Computed values

DFT-r2SCAN predicts that AgBiCdSe3 (space group P3m1, trigonal) has a net magnetic moment μ of 0.00 μ_B/atom.

r2SCAN+rVV10 gives XeICl (space group P21/c) a net magnetic moment μ of 0.00 μ_B/atom.

DFT-r2SCAN predicts that Li2MgF4 (space group P4122) has a net magnetic moment μ of 0.00 μ_B/atom.

r2SCAN+rVV10 predicts that Ni$_2$TlS$_3$ (space group No. 63) has a net magnetic moment μ of 0.00 μ_B/atom.

DFT-r2SCAN predicts that BiHf$_2$P (space group No. 194) has a net magnetic moment μ of 0.00 μ_B/atom.

DFT-r2SCAN gives PbHgPd (space group No. 216) a net magnetic moment μ of 0.00 μ_B/atom.

DFT-r2SCAN predicts that SnTiO$_4$ (space group No. 18) has a net magnetic moment μ of 0.00 μ_B/atom.

r2SCAN+rVV10 predicts that NaZnScSe3 (space group Pnma) has a net magnetic moment μ of 0.00 μ_B/atom.

r2SCAN+rVV10 gives Zn$_2$CuTi (space group No. 123) a net magnetic moment μ of 0.00 μ_B/atom.

DFT-r2SCAN predicts that MgSi(PO4)2 (space group C2/m) has a net magnetic moment μ of 0.00 μ_B/atom.

DFT-r2SCAN predicts that In$_3$MgLi$_2$ (space group No. 51) has a net magnetic moment μ of 0.00 μ_B/atom.

DFT-r2SCAN gives PdNb$_2$ (space group No. 139) a net magnetic moment μ of 0.00 μ_B/atom.

r2SCAN+rVV10 predicts that Ag$_4$BrF$_2$ (space group No. 123) has a net magnetic moment μ of 0.00 μ_B/atom.

DFT-r2SCAN predicts that W$_3$LiO$_9$ (space group No. 164) has a net magnetic moment μ of 0.00 μ_B/atom.

DFT-PBEsol predicts that CuTl$_4$I$_5$ (space group No. 87) has a net magnetic moment μ of 0.00 μ_B/atom.

DFT-r2SCAN predicts that Zn$_2$Ca$_3$As$_2$H$_4$ (space group No. 166) has a net magnetic moment μ of 0.00 μ_B/atom.